Compound & System & Method & Remark & Result \\
\hline
Gd- and Ta-codoped o-Hf$_{0.5}$Zr$_{0.5}$O$_2$ (Pca2₁), Gd at 12.5% and Ta at 12.5% of the cation sublattice & stress-free, one quasi-random Hf12Zr12Gd4Ta4O64 cell, single domain, axis 1 the long one and 3 along the polarization as counted from fluorite & DFT (LDA) & not checked against measurements & piezoelectric coefficient d$_{33}$ -3.9 pm/V; piezoelectric coefficient d$_{31}$ -1.6 pm/V; piezoelectric coefficient d$_{32}$ -2.1 pm/V; piezoelectric coefficient d$_{15}$ -2.0 pm/V; piezoelectric coefficient d$_{24}$ 9.4 pm/V; clamped-film piezoelectric coefficient d33,f along c -5.27 pm/V \\
w-AlN with Mg at 12.5% of the metal sites and charge-balancing vacancies at 4.17% of the N sites & stress-free, one quasi-random Al42Mg6N46 cell, single domain & hybrid DFT (HSE06) & the same calculation in r2SCAN+rVV10 missed its lab check & piezoelectric coefficient d$_{33}$ 7.8 pm/V; piezoelectric coefficient d$_{31}$ -3.0 pm/V; piezoelectric coefficient d$_{15}$ -3.4 pm/V; clamped-film piezoelectric coefficient d33,f along c 5.65 pm/V \\
wurtzite AlN alloyed with Li and Hf at 8.33% and 16.7% of the cation sites, respectively & stress-free, one quasi-random Al36Hf8Li4N48 cell, single domain & DFT (LDA) & the same calculation in r2SCAN+rVV10 missed its lab check & piezoelectric coefficient d$_{33}$ 20.8 pm/V; piezoelectric coefficient d$_{31}$ -7.5 pm/V; piezoelectric coefficient d$_{15}$ -4.4 pm/V; clamped-film piezoelectric coefficient d33,f along c 12.12 pm/V \\
polar Pca2₁ Hf$_{0.5}$Zr$_{0.5}$O$_2$ with cation-site La and anion-site F fractions of 3.12% and 1.56% respectively & stress-free, one quasi-random Zr16Hf15LaO63F cell, single domain, axis 1 the long one and 3 along the polarization as counted from fluorite & DFT-PBEsol & not checked against measurements & piezoelectric coefficient d$_{33}$ -2.5 pm/V; piezoelectric coefficient d$_{31}$ -2.8 pm/V; piezoelectric coefficient d$_{32}$ -2.2 pm/V; piezoelectric coefficient d$_{15}$ -3.1 pm/V; piezoelectric coefficient d$_{24}$ 8.8 pm/V; clamped-film piezoelectric coefficient d33,f along c -4.13 pm/V \\
wurtzite AlN alloyed with Ca and Ge at 8.33% and 8.33% of the cation sites, respectively & stress-free, one quasi-random Al40Ca4Ge4N48 cell, single domain & hybrid DFT (HSE06) & the same calculation in r2SCAN+rVV10 missed its lab check & piezoelectric coefficient d$_{33}$ 6.0 pm/V; piezoelectric coefficient d$_{31}$ -2.5 pm/V; piezoelectric coefficient d$_{15}$ -3.6 pm/V; clamped-film piezoelectric coefficient d33,f along c 4.36 pm/V \\
Sn-substituted Pca2₁ Hf$_{0.5}$Zr$_{0.5}$O$_2$, 12.5% of cation sites & stress-free, one quasi-random Hf14Zr14Sn4O64 cell, single domain, axis 1 the long one and 3 along the polarization as counted from fluorite & DFT (LDA) & not checked against measurements & piezoelectric coefficient d$_{33}$ -3.7 pm/V; piezoelectric coefficient d$_{31}$ -3.8 pm/V; piezoelectric coefficient d$_{32}$ -1.7 pm/V; piezoelectric coefficient d$_{15}$ -3.1 pm/V; piezoelectric coefficient d$_{24}$ 6.3 pm/V; clamped-film piezoelectric coefficient d33,f along c -5.29 pm/V \\
wurtzite GaN alloyed with Ca and Sn at 12.5% and 12.5% of the cation sites, respectively & stress-free, one quasi-random Ga36Ca6Sn6N48 cell, single domain & hybrid DFT (HSE06) & the same calculation in r2SCAN+rVV10 missed its lab check & piezoelectric coefficient d$_{33}$ 5.2 pm/V; piezoelectric coefficient d$_{31}$ -2.3 pm/V; piezoelectric coefficient d$_{15}$ -3.8 pm/V; clamped-film piezoelectric coefficient d33,f along c 3.55 pm/V \\
polar orthorhombic (Pca21) Hf0.5Zr0.5O2 with Y on 6.25% of the cation sites, Ga on 6.25% of the cation sites and compensating vacancies on 3.12% of the O sites & stress-free, one quasi-random Hf14Zr14Y2Ga2O62 cell, single domain, axis 1 the long one and 3 along the polarization as counted from fluorite & DFT-PBEsol & not checked against measurements & piezoelectric coefficient d$_{33}$ -1.3 pm/V; piezoelectric coefficient d$_{31}$ 0.1 pm/V; piezoelectric coefficient d$_{32}$ -4.0 pm/V; piezoelectric coefficient d$_{15}$ 0.7 pm/V; piezoelectric coefficient d$_{24}$ 10.8 pm/V; clamped-film piezoelectric coefficient d33,f along c -2.67 pm/V \\
W-doped polar orthorhombic (Pca2_1) HfO$_2$ with W on 12.5% of the cation sites and compensating vacancies on 6.25% of the cation sites & stress-free, one quasi-random Hf26W4O64 cell, single domain, axis 1 the long one and 3 along the polarization as counted from fluorite & DFT (LDA) & not checked against measurements; uncertain, as one strain is very soft & piezoelectric coefficient d$_{33}$ -2.3 pm/V; piezoelectric coefficient d$_{31}$ -7.2 pm/V; piezoelectric coefficient d$_{32}$ -4.4 pm/V; piezoelectric coefficient d$_{15}$ -4.9 pm/V; piezoelectric coefficient d$_{24}$ 8.8 pm/V \\
polar orthorhombic (Pca21) Hf0.25Zr0.75O2 with Ba on 6.25% of the cation sites and compensating vacancies on 3.12% of the O sites & stress-free, one quasi-random Zr23Hf7Ba2O62 cell, single domain, axis 1 the long one and 3 along the polarization as counted from fluorite & DFT (LDA) & not checked against measurements & piezoelectric coefficient d$_{33}$ -4.3 pm/V; piezoelectric coefficient d$_{31}$ 0.1 pm/V; piezoelectric coefficient d$_{32}$ -5.0 pm/V; piezoelectric coefficient d$_{15}$ -2.6 pm/V; piezoelectric coefficient d$_{24}$ 6.3 pm/V; clamped-film piezoelectric coefficient d33,f along c -5.85 pm/V \\
w-Zn$_{0.67}$Mg$_{0.33}$O with Li at 8.33% of the metal sites and charge-balancing vacancies at 4.17% of the O sites & stress-free, one quasi-random Zn28Mg16Li4O46 cell, single domain & r2SCAN+rVV10 & this method missed its lab check & piezoelectric coefficient d$_{33}$ 18.0 pm/V; piezoelectric coefficient d$_{31}$ -7.9 pm/V; piezoelectric coefficient d$_{15}$ -11.3 pm/V; clamped-film piezoelectric coefficient d33,f along c 9.04 pm/V \\
Si-substituted Pca2₁ ZrO$_2$, 3.12% of cation sites & stress-free, one quasi-random Zr31SiO64 cell, single domain, axis 1 the long one and 3 along the polarization as counted from fluorite & DFT-PBEsol & not checked against measurements & piezoelectric coefficient d$_{33}$ -2.6 pm/V; piezoelectric coefficient d$_{31}$ -3.9 pm/V; piezoelectric coefficient d$_{32}$ -3.2 pm/V; piezoelectric coefficient d$_{15}$ -5.3 pm/V; piezoelectric coefficient d$_{24}$ 18.4 pm/V; clamped-film piezoelectric coefficient d33,f along c -4.58 pm/V \\